Simulation summary

crystal; case; theory; remark; initial-state Ga 1s binding-energy shift (relative to its element's mean in the defect-free film) [eV]; initial-state Ga 1s binding-energy shift (relative to the same atom without the defect) [eV]
amorphous Ga-Zn oxide (Ga:Zn = 1:2); "Ga atom (neighbours O at 1.79, 1.82 and 1.86 Å; H at 1.68 Å; nearest metal Zn at 3.17 Å; 1.68 Å from the defect) at an O vacancy holding one H (charge +1; as H on metal; the missing O was bonded to 1 Ga and 2 Zn; nearest metals Ga at 1.8 Å, Zn at 1.9 Å, Zn at 2.4 Å, Zn at 3.3 Å and Zn at 3.4 Å)"; r2SCAN; "not checked against measurements; a learned potential made the glass; without the cell's charged background, about 0.2 eV higher per unit of positive charge; with the core hole its sign may differ"; 0.04; 0.81
amorphous-phase Ga₂O₃; "Ga atom (bonded to 4 O; 3.37 Å from the defect) at an O vacancy holding one H (charge -1; as H on metal; the missing O was bonded to 3 Ga; nearest metals Ga at 1.6 Å, Ga at 1.9 Å, Ga at 2.1 Å, Ga at 3.2 Å and Ga at 3.4 Å)"; r2SCAN; "not checked against measurements; a learned potential made the glass; metals trap two of the electrons; without the cell's charged background, about 0.2 eV higher per unit of positive charge; with the core hole its sign may differ"; -0.22; 0.00
amorphous Ga-Zn mixed oxide with a molar Ga-to-Zn ratio of 5:1; "Ga atom (bonded to 4 O; 3.91 Å from the defect) at interstitial H (charge +1; as a hydroxyl; nearest metals Ga at 2.3 Å, Ga at 2.4 Å, Ga at 2.6 Å, Zn at 2.6 Å and Ga at 3.1 Å)"; r2SCAN; "not checked against measurements; a learned potential made the glass; without the cell's charged background, about 0.2 eV higher per unit of positive charge; with the core hole its sign may differ"; 0.03; 0.05
amorphous In-Ga oxide (In:Ga = 2:1); "Ga atom (bonded to 5 O; 3.82 Å from the defect) at an O vacancy (charge 0; the missing O was bonded to 2 In and 1 Ga; nearest metals Ga at 1.6 Å, In at 2.0 Å, In at 2.6 Å, In at 3.1 Å and In at 3.4 Å)"; r2SCAN; "not checked against measurements; a learned potential made the glass; with the core hole its sign may differ"; -0.23; -0.08
amorphous In-Ga mixed oxide with a molar In-to-Ga ratio of 1:5; "Ga atom (bonded to 4 O; 3.56 Å from the defect) at an O vacancy with one H 3.0 Å away (charge -1; as H on metal; the missing O was bonded to 3 Ga; the metals nearest to the vacant site are Ga at 1.4 Å, Ga at 1.7 Å, Ga at 2.2 Å, Ga at 3.5 Å and Ga at 3.5 Å)"; r2SCAN; "not checked against measurements; a learned potential made the glass; metals trap two of the electrons, and in HSE06 such forms are almost never as stable as charge +1; includes a lasting rearrangement of the glass; without the cell's charged background, about 0.2 eV higher per unit of positive charge; with the core hole its sign may differ"; -0.23; 0.00
amorphous Ga-Zn mixed oxide with a molar Ga-to-Zn ratio of 1:1; "Ga atom (with a share of the trapped electrons; neighbours O at 1.83, 1.90 and 1.91 Å; nearest metal Ga at 2.43 Å; 1.72 Å from the defect) at an O vacancy (charge 0; the missing O was bonded to 2 Ga and 1 Zn; nearest metals Ga at 1.2 Å, Ga at 1.7 Å, Zn at 2.7 Å, Ga at 3.1 Å and Zn at 3.3 Å)"; r2SCAN; "not checked against measurements; a learned potential made the glass; with the core hole its sign may differ"; 0.12; 0.32
melt-quenched amorphous InGaZnO₄ (quench rate 270 K/ps); "Ga atom (neighbours O at 1.87, 1.87 and 1.91 Å; H at 1.51 Å; nearest metal In at 2.96 Å; 1.51 Å from the defect) at an O vacancy with one H 4.0 Å away (charge -1; as H on metal; the missing O was bonded to 2 In and 1 Ga; the metals nearest to the vacant site are Zn at 1.7 Å, In at 2.0 Å, In at 2.5 Å, Zn at 3.0 Å and Ga at 3.5 Å)"; r2SCAN; "not checked against measurements; a learned potential made the glass; it may ionize in a larger cell; metals trap two of the electrons, and in HSE06 such forms are almost never as stable as charge +1; without the cell's charged background, about 0.2 eV higher per unit of positive charge; with the core hole its sign may differ"; 0.01; -0.36
amorphous In-Ga-Zn oxide (In:Ga:Zn = 4:2:3); "Ga atom (neighbours O at 1.84 and 1.88 Å; H at 1.56 and 1.67 Å; nearest metal Zn at 2.93 Å; 1.55 Å from the defect) at an O vacancy holding two H (charge 0; as two H on metals; the missing O was bonded to 1 In, 1 Ga and 2 Zn; nearest metals Ga at 1.6 Å, Zn at 1.9 Å, In at 2.5 Å, Zn at 2.7 Å and Zn at 3.4 Å)"; r2SCAN; "not checked against measurements; a learned potential made the glass; with the core hole its sign may differ"; 0.26; 0.31
amorphous In-Ga mixed oxide with a molar In-to-Ga ratio of 1:1; "Ga atom (bonded to 5 O; 3.02 Å from the defect) at an O vacancy (charge +2; the missing O was bonded to 2 In and 1 Ga; nearest metals In at 2.1 Å, In at 2.7 Å, Ga at 3.0 Å, Ga at 3.0 Å and Ga at 3.2 Å)"; r2SCAN; "not checked against measurements; a learned potential made the glass; includes a lasting rearrangement of the glass; without the cell's charged background, about 0.2 eV higher per unit of positive charge; with the core hole its sign may differ"; -0.12; -0.01
amorphous Ga-Zn mixed oxide with a molar Ga-to-Zn ratio of 2:1; "Ga atom (neighbours O at 1.88, 1.89 and 1.98 Å; H at 1.55 Å; nearest metal Ga at 3.02 Å; 1.55 Å from the defect) at interstitial H (charge -1; as H on metal; nearest metals Ga at 1.6 Å, Ga at 3.3 Å, Ga at 3.4 Å, Ga at 3.5 Å and Ga at 3.5 Å)"; r2SCAN; "not checked against measurements; a learned potential made the glass; usually not the lowest form at this charge; without the cell's charged background, about 0.2 eV higher per unit of positive charge; with the core hole its sign may differ"; 0.15; -0.60
amorphous phase of In-Ga-Zn-O with 3:1:1 cation stoichiometry; "Ga atom (with a share of the trapped electrons; neighbours O at 1.88, 1.89 and 2.01 Å; nearest metal In at 2.80 Å; 1.45 Å from the defect) at an O vacancy (charge 0; the missing O was bonded to 2 In, 1 Ga and 1 Zn; nearest metals Ga at 1.4 Å, In at 2.0 Å, In at 2.2 Å, Zn at 2.6 Å and Ga at 3.2 Å)"; r2SCAN; "not checked against measurements; a learned potential made the glass; it may ionize in a larger cell; with the core hole its sign may differ"; 0.15; -0.03
amorphous phase of In-Ga-Zn-O with 1:4:1 cation stoichiometry; "Ga atom (bonded to 4 O; 3.24 Å from the defect) at an O vacancy holding one H (charge -1; as H on metal; the missing O was bonded to 3 Ga; nearest metals Ga at 1.6 Å, Ga at 1.7 Å, Ga at 2.1 Å, Ga at 3.4 Å and Ga at 3.5 Å)"; r2SCAN; "not checked against measurements; a learned potential made the glass; metals trap two of the electrons, and in HSE06 such forms are almost never as stable as charge +1; without the cell's charged background, about 0.2 eV higher per unit of positive charge; with the core hole its sign may differ"; 0.18; 0.08
amorphous phase of In-Ga-Zn-O with 4:1:1 cation stoichiometry; "Ga atom (bonded to 5 O; 3.26 Å from the defect) at an O vacancy holding one H (charge +1; as H on metal; the missing O was bonded to 3 In and 1 Zn; nearest metals In at 2.2 Å, In at 2.3 Å, Zn at 2.5 Å, In at 2.6 Å and Ga at 3.3 Å)"; r2SCAN; "not checked against measurements; a learned potential made the glass; without the cell's charged background, about 0.2 eV higher per unit of positive charge; with the core hole its sign may differ"; -0.23; 0.05